DFT results

Formula	Space group	Case	expt.	Functional	Remark	Result
C₃HfNb₂W	R3m	-	-	GGA-PBEsol	-	DOS within ~0.2 eV of EF 0.402 states/eV per atom
Ag₂Cu₃Rh	Amm2	-	-	r²SCAN	-	computed VBM–CBM gap 0.00 eV
NiBiF5	C2/c	spins 90° spiral	-	LDA+U	-	maximum spin magnetic moment on a single atom 1.706 μ_B; magnetic energy difference E − E(FM start) -7.955 meV per Ni atom
InLaSe₄TlY	P2/m	-	-	r²SCAN	-	mean atomic volume 30.4 Å^3/atom
Cl₉Cs₄I₃Pb₄	Pm	-	-	PET-OMat-S (machine-learned potential)	-	mean atomic volume 39.2 Å^3/atom
GeSSe₃W	Pm	-	-	MS-B86bl	-	DOS within ~0.2 eV of EF 0.221 states/eV per atom
C₂I₄	P2₁/c	P = 2 GPa	-	HSE06+BSE	-	ground-state direct-exciton binding energy 0.566 eV; refractive index at λ = 589 nm from the Bethe–Salpeter equation 2.635
CGaHfZr	P3m1	-	-	r²SCAN+rVV10	-	mean atomic volume 16.5 Å^3/atom
SSe₃Sn₅Te	R3m	-	-	PET-OMat-S (machine-learned potential)	-	modulus of rigidity (Hill average) 9.60 GPa; Hill-averaged Young's modulus 26.23 GPa; elastic tensor component C11 66.51 GPa; elastic tensor component C12 22.29 GPa; elastic tensor component C13 26.00 GPa; elastic tensor component C33 32.13 GPa
caesium hexafluoromanganate(IV)	P3̄m1	(0001)-plane biaxial strain: +2%, cell clamped out of plane	-	PET-OMat-S (machine-learned potential)	-	ΔE vs. the undeformed cell 2.395 meV per atom; average of the two in-plane principal stresses (tension taken as positive) 0.941 GPa
Cu₂O₂ScSe₂Y	P4mm	-	-	GGA-PBEsol	-	me* 2.11 m₀
Cr₂Ir₅Ni	I4/mmm	-	-	PET-OMat-S (machine-learned potential)	-	modulus of rigidity (Hill average) 169.0 GPa; Hill-averaged Young's modulus 422.7 GPa; elastic tensor component C11 550.2 GPa; elastic tensor component C12 105.2 GPa; elastic tensor component C13 202.8 GPa; elastic tensor component C33 421.5 GPa
Al₃GeN	Pm3̄m	P = 12 GPa	-	r²SCAN	-	unit-cell parameter a 3.972 angstrom; ρ_calc 4.442 g/cc; ⟨dNN⟩ 2.150 angstrom; mean Al-site bond distance (CN = 2) 1.986 angstrom
Bi₂NiRuTi₂	I4̄2d	-	-	HSE	-	ρ_calc 9.805 g/cc; ⟨dNN⟩ 2.593 angstrom; unit-cell parameter a 6.117 angstrom; c-axis length 12.19 angstrom; mean Ti-site bond distance (CN = 4) 2.647 angstrom
RbLiGeF6	P312	-	-	MS2	doubtful: it includes the strain energy of another functional's geometry	E_f -2.69 eV/atom
CoFe₆Si₇	P4/mmm	-	-	GGA-PBEsol	without LO-TO splitting	highest phonon wavenumber at q = 0 (without LO–TO splitting) 492 cm^-1
BiLiMnO	Pmma	-	-	r²SCAN+rVV10	-	net magnetization 0.00 μ_B/atom
GaSSeTl	P6₃mc	+2.4% axial strain in the [112̄0] direction	-	r²SCAN+D3(BJ)	-	ΔE vs. the undeformed cell 2.911 meV per atom; uniaxial stress (+ tensile, − compressive) 1.559 GPa
As₄B₃Ga₃P₂	P3m1	-	-	GGA-PBEsol	-	mean atomic volume 17.2 Å^3/atom
Sr2Mo3O8	C2/m	-	-	DFT-LDA	-	computed VBM–CBM gap 0.00 eV
Y4Bi2Se9	P-1	-	-	evGW0@PBEsol	-	computed minimum direct energy gap 2.761 eV
coesite (silicon(IV) oxide)	-	+1% isotropic strain within the (100) plane	unstrained SiO2 (hexagonal, P3121): band gap = 8.9 eV (direct)	HSE	-	computed VBM–CBM gap 7.55 eV
Co₂NiTi	P4/mmm	-	-	PBEsol+DMFT	-	long-time d-shell moment in the paramagnet (maximum over sites) 0.441 μ_B; maximum equal-time d-shell moment 1.615 μ_B; quasiparticle mass renormalization 1.743
N₆Sr	Fddd	-	-	B1WC	-	computed minimum direct energy gap 4.975 eV
SnTaTe₆Zr	Cm	-	-	rVV10	-	mean atomic volume 31.7 Å^3/atom
Cu₃S₄Zn	P4̄3m	-	-	GGA-PBEsol	-	mean atomic volume 17.5 Å^3/atom
FeTa₃	Pm3̄n	-	-	PBEsol+DMFT	-	long-time d-shell moment in the paramagnet (maximum over sites) 0.280 μ_B; maximum equal-time d-shell moment 1.889 μ_B; quasiparticle mass renormalization 1.200
Na2H2Te	C2/c	-	-	HSE	-	computed VBM–CBM gap 3.68 eV
ordered Ge₀.₈₇₅Si₀.₁₂₅C	R3m	P = 1 GPa	-	r²SCAN+rVV10	-	computed VBM–CBM gap 0.00 eV
ZrMoWO8	Cm	+1.5% uniaxial strain along [010]	-	GLLB-SC	-	computed VBM–CBM gap 5.06 eV
CdHgS₈Si₂Tl₄	P4̄2m	-	-	MVS	-	hole effective mass mh* harmonically averaged over directions 0.717 m₀; median optical transition energy 5.450 eV
Ca₂Ge₃LaPdPt₂	Amm2	-	-	vdW-DF-cx	-	DOS within ~0.2 eV of EF 0.509 states/eV per atom